Computed values

Calculations on In2GaAlN4 [P3m1] (+0.8% biaxial strain in the (0001) plane) with MACE-MPA-0 (machine-learned potential) yield a volume of 13.7 Å³/atom.

Calculations on Na6AsBi [P-6m2] with PBE+D3(BJ) (remark: doubtful) yield a polycrystalline shear modulus in the Voigt-Reuss-Hill approximation of 11.90 GPa, a Hill Young's modulus EH of 30.15 GPa, an elastic stiffness constant C11 of 41.04 GPa, an elastic stiffness constant C12 of 19.97 GPa, an elastic stiffness constant C13 of 4.19 GPa and an elastic stiffness constant C33 of 55.79 GPa.

With PBE, we obtain for fluorite-type PtGa2 [Fm-3m] an elastic stiffness constant C44 of 27.70 GPa.

Calculations on Nb2YLaO8 [C2, monoclinic] with PBE (remark: doubtful) yield an electron effective mass m* of 1.48 m_0.